First-principles data

In2SeTe2 quintuple layer of α-In2Se3 type (Te-In-Se-In-Te from the top) (homogeneous polarization reversal with the lattice held fixed, at the saddle point) was studied in r2SCAN+rVV10 (remark: not checked against measurements), where its shortest indium–selenium distance for 6-coordinate indium equals 2.58 Å, its max d(In-Se) for CN(In) = 6 equals 3.60 Å, its shortest indium–tellurium distance for 6-coordinate indium equals 2.81 Å and its max d(In-Te) for CN(In) = 6 equals 2.88 Å.